First-principles data

Ga$_{3}$AlBP$_{5}$ [Imm2, no. 44] by DFT (r2SCAN) → conduction-band effective mass 0.39 m_0
Mg$_{3}$PBr$_{3}$ [Pm-3m, no. 221] by hybrid DFT (HSE06) → conduction-band effective mass 0.30 m_0
Ba4SrAu2O8 [I4/mmm] by r2SCAN+D4 → conduction-band effective mass 0.63 m_0
Al$_{2}$NP [Pmc2$_{1}$, no. 26] by mTASK → conduction-band effective mass 0.27 m_0